First-principles data

| formula | symmetry | method | result |
|---|---|---|---|
| AgSc(CO₃)₂ | C2/c | r2SCAN | field gradient Vzz (C) 2.79 ×10²¹ V/m²; field gradient's asymmetry (C) 0.17 |
| CsNa₂NbO₄ | I4̄2m | r2SCAN | field gradient Vzz (Cs) -2.05 ×10²¹ V/m²; field gradient's asymmetry (Cs) 0.00; quadrupole coupling size (Cs) 0.170 MHz; highest NQR line (Cs) 0.036 MHz; field gradient Vzz (Na) 1.70 ×10²¹ V/m²; field gradient's asymmetry (Na) 0.00 |
| Bi₅Rh₂O₁₂ | C2/m | r2SCAN | field gradient Vzz (Rh) -5.12 ×10²¹ V/m²; field gradient's asymmetry (Rh) 0.58 |
| Y₄PdIn₃ | P4/mmm | r2SCAN | field gradient Vzz (Pd) 2.01 ×10²¹ V/m²; field gradient's asymmetry (Pd) 0.00; quadrupole coupling size (Pd) 32.0 MHz; highest NQR line (Pd) 9.61 MHz |
| LaPtAl2Ge | I4mm | r2SCAN | field gradient Vzz (La) 4.97 ×10²¹ V/m²; field gradient's asymmetry (La) 0.00; quadrupole coupling size (La) 24.8 MHz; highest NQR line (La) 5.31 MHz; field gradient Vzz (Al) 3.53 ×10²¹ V/m²; field gradient's asymmetry (Al) 0.60 |
| Cu₂FeGeS₄ | I4̄ | r2SCAN | field gradient Vzz (S) 12.2 ×10²¹ V/m²; field gradient's asymmetry (S) 0.06; quadrupole coupling size (S) 20.4 MHz; highest NQR line (S) 10.2 MHz |
| Ni₃Sn₂ | R3̄m | r2SCAN | field gradient Vzz (Ni) -2.97 ×10²¹ V/m²; field gradient's asymmetry (Ni) 0.03; quadrupole coupling size (Ni) 11.6 MHz; highest NQR line (Ni) 5.81 MHz |
| SrLa₂Zn₃ | P4/mmm | r2SCAN | field gradient Vzz (Sr) -2.95 ×10²¹ V/m²; field gradient's asymmetry (Sr) 0.00; quadrupole coupling size (Sr) 21.7 MHz; highest NQR line (Sr) 3.62 MHz; field gradient Vzz (La) 3.18 ×10²¹ V/m²; field gradient's asymmetry (La) 0.00 |